Computed values

crystal; space group; system; functional; remark; net magnetization [Bohr magnetons per atom]; measured
CdMnBr4; -; sheet; DFT (PBE); -; 0.83; -
β-manganese monoboride; -; -; DFT (r2SCAN); -; 1.04; saturation moment per atom 0.96 μB
MnW; No. 221; -; DFT (PBE); doubtful; 0.19; -
FeAl; R-3m; -; DFT (PBE); -; 0.35; -
MgZnO2; -; (11-20) film, about 8 Å thick ({110} on the underlying cubic axes), with Cu for the outermost Zn; DFT (PBEsol); -; 0.10; -
Co3Ir2; No. 71; (001) face, thickness t = 19.4 Å; DFT-LDA; -; 0.97; -
CoFe2Ni; No. 123; (110) face, thickness t = 8.1 Å; DFT-LDA; -; 1.95; -
AuNiPdPt; No. 8; -; DFT (PBEsol); -; 0.29; -
CdCo2O24P6Sb2; No. 148; -; DFT (PBE); -; 0.23; -
2H-barium manganite; No. 194; -; DFT (r2SCAN); -; 0.60; -
MnCrGe2; Fm-3m; (110) surface, 6.2 Å film; DFT-LDA; -; 0.90; -
iron; -; slab cut parallel to the (110) plane, ca. 11 Å thick, outermost iron exchanged for iridium; DFT (r2SCAN); doubtful; 2.12; -
CdCoO2; No. 166; (10-10) face, thickness t = 4.4 Å; DFT (PBEsol); -; 0.60; -
awaruite (FeNi3); -; (111) face, thickness t = 8.1 Å; DFT (r2SCAN); -; 1.30; -
CoRh; No. 187; (11-20) face, thickness t = 4.0 Å; RPBE; -; 1.46; -
CoPt; -; (001) film, about 9 Å thick ({10-10} on the underlying hexagonal axes), with Fe for the outermost Pt; PW91; -; 1.70; -
Fe4HfW; No. 186; -; DFT (r2SCAN); -; 1.36; -
CaCo2P2; No. 139; -; DFT (r2SCAN); -; 0.26; -
NiAs-type manganese telluride; -; (11-20) face, thickness t = 6.3 Å; DFT-LDA; not the ground state; 2.02; -
ruthenium; -; slab cut parallel to the (0001) plane, ca. 8 Å thick, outermost ruthenium exchanged for iron; DFT (PBEsol); -; 1.18; -
Se7Ta2TeV2; -; two-dimensional crystal; RPBE; -; 0.24; -
Cl6CsNi2Rb; No. 187; -; hybrid DFT (HSE06); -; 0.40; -
PbCrO4; Cmmm; -; DFT-LDA; -; 0.33; -
CdCuO8SSe; No. 8; -; DFT (PBE); -; 0.08; -
MoRu; No. 221; (110) face, thickness t = 6.6 Å; DFT (PBE); doubtful; 0.08; -
CoFe2Mn2; No. 8; (010) face, thickness t = 4.8 Å; vdW-DF-cx; doubtful; 1.24; -
alpha-CrO4Sr2; No. 139; -; PBEsol+U; -; 0.29; -
CrNiTe2; -; (11-20) film, about 8 Å thick; DFT-LDA; -; 0.68; -
CrP2Se8V; No. 5; -; DFT-LDA; -; 0.39; -
VFe; -; (110) film, about 10 Å thick, with Al for the outermost V; DFT (PBE); -; 0.20; -
CrGeTe2; Pnnm; (001) surface, 4.0 Å film; DFT-LDA; -; 1.00; -
BiMnSbTe4; No. 160; two-dimensional crystal, 2L; HSE03; -; 0.71; -